{"compound": "ordered Si0.5Ge2.5N4", "space_group": "I-4", "method": "r²SCAN", "lattice parameter a [angstrom]": 6.771, "cell length c [angstrom]": 6.712}
{"compound": "ordered Mg2Si0.5Ge0.5", "space_group": "P4/mmm", "method": "DFT-LDA", "lattice parameter a [angstrom]": 4.441, "cell length c [angstrom]": 6.274, "density [g/cm^3]": 2.656, "mean nearest-neighbour distance [angstrom]": 2.717, "shortest interatomic contact [angstrom]": 2.716}
{"compound": "SiSn", "space_group": "Ama2", "system": "Al substituting for Si (3-fold site), 1 in 16", "method": "GGA-PBEsol", "lattice parameter a [angstrom]": 5.266, "unit-cell edge length b [angstrom]": 6.168, "cell length c [angstrom]": 10.45, "mean dopant–nearest-neighbour distance [angstrom]": 2.526, "volumetric strain based on volume per atom [%]": -0.105}
{"compound": "AsFe2SbO6", "space_group": "R3m", "method": "GGA-PBE", "lattice parameter a [angstrom]": 5.636, "cell length c [angstrom]": 14.63}
{"compound": "Si", "space_group": "Cmcm", "system": "+1% biaxial strain in the (11-20) plane", "method": "GGA-PBEsol", "lattice parameter a [angstrom]": 3.810, "unit-cell edge length b [angstrom]": 6.714, "cell length c [angstrom]": 12.73}
{"compound": "WTe2", "system": "Re at the W position in a sheet, substituted fraction x = 1/12", "method": "GGA-PBEsol", "lattice parameter a [angstrom]": 3.496, "separation of the outermost nuclei along the surface normal [angstrom]": 3.709, "mean distance between the dopant and its 6 nearest neighbours [angstrom]": 2.672, "relative variation of the area per atom [%]": 0.439}
{"compound": "ordered W0.875Mo0.125", "space_group": "P-4m2", "system": "Zr at the W position (site 2 of 3), 3.57% Zr doping", "method": "GGA-PBEsol", "lattice parameter a [angstrom]": 5.056, "cell length c [angstrom]": 5.023, "mean distance between the dopant and its 14 nearest neighbours [angstrom]": 2.958, "volumetric strain based on volume per atom [%]": 0.764}
{"compound": "InHF2", "space_group": "P4/mmm", "system": "Zr at the In position, substituted fraction x = 1/8", "method": "GGA-PBE", "lattice parameter a [angstrom]": 4.294, "cell length c [angstrom]": 3.769, "mean distance between the dopant and its 2 nearest neighbours [angstrom]": 1.985, "volumetric strain based on volume per atom [%]": 3.936}